Simulation summary

We ran PBEsol on the (1 0 0) CaAu$_2$In$_2$ surface (space group I4/mmm, No. 139) (d$_{slab}$ = 6.5 Å) (remark: doubtful) and found that its density of states within about 0.2 eV of the Fermi level is 0.676 states/eV per atom.

We ran PBEsol on the (1 1 0) Mg$_5$ZnO$_6$ surface (space group P-4m2, No. 115) (d$_{slab}$ = 7.9 Å) and found that its calculated smallest direct gap is 2.081 eV.

We ran r2SCAN+D3(BJ) on TiSnPtS$_6$ (space group R3, No. 146) and found that its lattice constant a is 6.124 Å, its lattice constant c is 17.27 Å, its density is 4.919 g/cm³, its mean distance to the nearest neighbour is 2.411 Å and its mean spacing of the layers is 5.758 Å.

When a (110) slab of MgYAuCu (thickness ≈ 7 Å, Ag substituted for the outermost Au) is calculated with r2SCAN, the work function is 3.44 eV.

When the (1 0 0) In$_4$AlAsSb$_4$ surface (space group Imm2, No. 44) (d$_{slab}$ = 9.0 Å) is calculated with SevenNet-0+D3(BJ) (machine-learned potential), the surface energy is 0.53 J/m².

We ran SG4 on the Cs$_{Ba}$ defect in Ba$_2$Au$_4$Sn$_3$Sb (space group C222, No. 21) (substituted fraction x = 1/6) and found that its density of states within about 0.4 eV of the Fermi level is 0.473 states/eV per atom.

When the Cd$_{Al}$ defect (site 2 of 2) in GaAl$_6$P$_7$ (space group R3, No. 146) (substituted fraction x = 1/12) is calculated with mBJ, the calculated widest gap near the Fermi level is 2.299 eV and the calculated gap between filled and empty levels is 0.000 eV.

When the (1 0 0) Li$_4$CuNCl$_2$ surface (space group Immm, No. 71) (d$_{slab}$ = 9.0 Å) is calculated with r2SCAN, the surface energy is 0.96 J/m².

We ran r2SCAN+SOC on the Sr$_{Y}$ defect (next to 6 Ag and 4 Au) in Y$_2$AuAg$_3$ (space group P4mm, No. 99) (substituted fraction x = 1/8) (remark: doubtful: it includes the strain energy of another functional's geometry) and found that its substitution energy is 0.97 eV.

When the (0 0 1) Y$_2$InN surface (space group Cmcm, No. 63) (d$_{slab}$ = 12.0 Å) is calculated with HISS (remark: doubtful: it includes the strain energy of another functional's geometry), the surface energy is 0.98 J/m².

When Rb$_3$RhH$_6$ (space group Fm-3m, No. 225) is calculated with MS0, the calculated smallest direct gap is 3.731 eV.

We ran PBEsol on LaCuO3 (space group P21/c) and found that its lowest optical phonon at the zone centre (negative if imaginary) is 61.41 cm⁻¹.

In the lab, GeO2 (P42/mnm) shows a band gap of 4.6 eV (rutile). We ran GLLB-SC on rutile GeO2 (space group P42/mnm) and found that its calculated widest gap near the Fermi level is 3.758 eV and its calculated gap between filled and empty levels is 3.758 eV.

When the P$_{O}$ defect (site 3 of 3) in NaCr$_3$O$_8$ (space group C2/m, No. 12) (substituted fraction x = 1/24) is calculated with PBEsol, the substitution energy is 5.01 eV.

When the (11-20) YScSe$_2$ surface (space group R3m, No. 160) (d$_{slab}$ = 5.7 Å) is calculated with r2SCAN, the work function is 3.09 eV.

We ran SCAN+rVV10 on the (1 0 0) SrCa$_2$Zn$_2$ surface (space group Cmmm, No. 65) (d$_{slab}$ = 8.8 Å) (remark: doubtful: it includes the strain energy of another functional's geometry) and found that its surface energy is 0.73 J/m².

We ran r2SCAN on BaCaMn$_2$O$_5$ (space group P4/mmm, No. 123) (remark: not the ground state) and found that its density of states within about 0.4 eV of the Fermi level is 0.174 states/eV per atom, its spin polarisation near the Fermi level is 99.43 % and its largest spin moment on one atom is 3.687 μB.

We ran PBEsol on Y substituting for Ru in B2 RuAl (space group Pm-3m) (1 in 16) and found that its density of states within about 0.4 eV of the Fermi level is 0.758 states/eV per atom.

We ran r2SCAN on the (10-10) surface of Sc3Rh2In3 (space group P-62m) (6.4 Å film) and found that its surface energy is 1.57 J/m².

When the Te$_{Se}$ defect in SbSeCl (space group P6$_3$mc, No. 186) (substituted fraction x = 1/18) is calculated with r2SCAN+D4, the substitution energy is 0.21 eV.

When the (1 1 0) rock salt americium phosphide surface (d$_{slab}$ = 10.0 Å) is calculated with r2SCAN, the calculated band gap is 0.00 eV.

We ran v2-sregTM on a neutral Mg vacancy in Mg6Bi2N (space group Fm-3m) (36-atom cell) and found that its density of states within about 0.4 eV of the Fermi level is 0.197 states/eV per atom.

We ran PBEsol on Ba$_4$PtAg$_2$ (space group C2/m, No. 12) (remark: without LO-TO splitting) and found that its top optical phonon is 116 cm⁻¹.

When the (1 0 0) Na$_2$CdTiO$_4$ surface (space group I-4, No. 82) (d$_{slab}$ = 10.2 Å) is calculated with HSE06, the calculated smallest direct gap is 3.834 eV.

When Pd$_3$In$_2$Sb (space group Cmcm, No. 63) is calculated with HSE06, the density of states within about 0.4 eV of the Fermi level is 0.369 states/eV per atom.

We ran r2SCAN on the (1 1 0) In$_2$PAs surface (space group P4/mmm, No. 123) (d$_{slab}$ = 5.6 Å) (remark: doubtful) and found that its work function is 5.05 eV.

When SnSi3Se8 (space group C2) is calculated with GLLB-SC, the hole mass (harmonic mean over directions) is 0.729 m_e.

We ran r2SCAN on Cu$_{10}$Sn$_5$Te$_{13}$I$_2$ (space group P1, No. 1) (closely spaced dopants) (remark: doubtful: the reference from which the result counts may be unsound) and found that its interaction energy of the pair (negative for attraction) is 0.197 eV.

We ran HSE06 on Zn8SSe4Te3 (space group Pm) and found that its calculated widest gap near the Fermi level is 1.534 eV and its calculated gap between filled and empty levels is 1.534 eV.

We ran LDA on V substituting for Zn (site 2 of 2) in Cd2ZnTe3 (space group P1) (1 in 4) (remark: doubtful: it includes the strain energy of another functional's geometry) and found that its substitution energy is 1.79 eV.

We ran HSE06 on the (010) surface of Rb2CuTaSe4 (space group Fddd) (13.8 Å film) and found that its surface energy is 0.20 J/m².

When NbW$_3$S$_5$Te$_3$ (space group P3m1, No. 156) is calculated with r2SCAN+rVV10, the density of states within about 0.4 eV of the Fermi level is 0.273 states/eV per atom.